DFT results

At the r2SCAN+U+rVV10 level, monoclinic FeSn<sub>2</sub>(BO<sub>3</sub>)<sub>2</sub> in #12 shows an average net Bader charge per Fe atom of 1.53 e, an average net Bader charge per Sn atom of 1.41 e, an average net Bader charge per B atom of 2.39 e and an average net Bader charge per O atom of -1.52 e. At the r2SCAN level, orthorhombic YCoH<sub>4</sub> in #63 shows a conduction-band density-of-states effective mass of 1.3 m₀, an electron effective density of states (Nc) at room temperature of 3.6e+19 per cm³, an energy separation to the next conduction band of the same spin of 0.31 eV, a hole eff. mass of 0.31 m₀, a hole DOS effective mass of 0.31 m₀ and a hole effective density of states (Nv) at room temperature of 4.4e+18 per cm³. According to r2SCAN, trigonal Ba<sub>3</sub>Au<sub>4</sub>Zn<sub>2</sub>Al<sub>2</sub> in #164 has a reflection dip wavelength λ<sub>dip</sub> of 480 nm and a reflectivity at the dip wavelength of 52 %. According to r2SCAN, triclinic NaPuF<sub>5</sub> in #2 has a hole effective mass along a* of 5.1 m₀ and an effective hole mass along a direction tilted 10° from the normal to the a–b plane of 22 m₀. At the r2SCAN+rVV10 level, rhombohedral Rb<sub>2</sub>U<sub>3</sub>SnS<sub>8</sub> in #160 shows an average net Bader charge per Rb atom of 0.84 e, an average net Bader charge per U atom of 2.11 e, an average net Bader charge per Sn atom of 1.03 e and an average net Bader charge per S atom of -1.13 e. According to r2SCAN, cubic titanium monocarbide has a titanium 3d occupation number per atom of 2.7, a carbon 2p occupation number per atom of 3.3 and a C 2p-band center vs. E<sub>F</sub> (occupied states) of -3.04 eV. At the r2SCAN+rVV10 level, trigonal CsYMgI<sub>6</sub> in #149 shows a first-neighbor distance r(Mg–I) of 2.93 Å, a first-neighbor distance r(Y–I) of 3.02 Å and a first-neighbor distance r(Cs–I) of 3.78 Å. At the r2SCAN+rVV10 level, orthorhombic BaHo<sub>2</sub>S<sub>4</sub> in #62 shows a modulus of rigidity of 37.0 GPa, a Young's modulus E of 94.0 GPa, a Poisson ratio of 0.27, a calculated density of 5.63 g/cc, a bulk modulus under hydrostatic loading of 67.8 GPa and a universal elastic anisotropy (A<sub>U</sub>) of 0.10. When it is measured, the density is 5.5 g/cm³ (CaFe2O4 type, X-ray density). According to r2SCAN, tetragonal La<sub>2</sub>Ir<sub>3</sub>CuSn<sub>4</sub> in #115 has a free-carrier plasma energy without interband screening of 3.81 eV, an unscreened plasma energy (minimum over polarisation directions) of 2.04 eV, a lowest plasmon excitation energy of 14.21 eV, a quasi-static Q<sub>LSPR</sub> (−ε<sub>1</sub>/ε<sub>2</sub>) at 633 nm of 0.18, an absorptance averaged over the solar spectrum in the opaque limit of 43 % and a T<sub>lum</sub> (film thickness 10 nm) of 36 %. At the r2SCAN+rVV10 level, triclinic Y[B(OH)<sub>4</sub>](SO<sub>4</sub>)·2H<sub>2</sub>O in #2 shows an average net Bader charge per Y atom of 2.38 e, an average net Bader charge per H atom of 0.64 e, an average net Bader charge per B atom of 2.44 e, an average net Bader charge per S atom of 4.12 e and an average net Bader charge per O atom of -1.40 e. According to HSE06, monoclinic Pr<sub>3</sub>Si<sub>2</sub>O<sub>8</sub>Cl in #15 (remark: 4f levels left out) has a computed lowest direct bandgap of 6.77 eV. According to r2SCAN, monoclinic Ca<sub>4</sub>Pd<sub>4</sub>Ge<sub>3</sub> in #15 has an average net Bader charge per Ca atom of 1.38 e, an average net Bader charge per Pd atom of -0.96 e and an average net Bader charge per Ge atom of -0.56 e.